First-principles data

Formula	System	Method	Remark	Result
reaction Al(CH3)2Cl* → Al(CH3)Cl* + CH3* on Al/Ni-terminated NiAl(110) precovered with 3.0 (EtCp) per nm²	surface cell area 1.64 nm²	harmonic transition-state theory on r2SCAN+rVV10//rev-vdW-DF2	the same calculation in rev-vdW-DF2 missed its lab check on clean surfaces' barriers; may be too fast, as any rise to the separated fragments isn't counted	log10 of the reaction probability per collision from the gas (300 °C, if the layer doesn't block it) -10.5
layered hexagonal (held flat) ZnO with Sc on 12.5% of the cation sites and compensating vacancies on 6.25% of the cation sites	stress-free, one quasi-random Zn39Sc6O48 cell	PBEsol	-	lattice constant a 3.425 Å; lattice constant c 4.513 Å
4H-SiC(0001) with each top Si singly capped by H, 6.1 H per nm² of which are replaced by Br	removal of one surface atom as SiBr(g), 0.98 nm² surface cell	HSE06//r2SCAN+rVV10	not checked against measurements; an upper bound; on the hexagonally stacked one of this polytype's two terraces	removal energy (at the easiest site found, with any ligands taken from the surface) 8.64 eV
layer of atomic H on the N-terminated ε-TaN(10-11) surface	9.5 H/nm²	RPBE on rescaled rev-vdW-DF2 geometries	the same calculation in rev-vdW-DF2 missed its lab check on pure metals	mean adsorption energy per H atom (H taken from gaseous ½ H2, negative if exothermic) -0.55 eV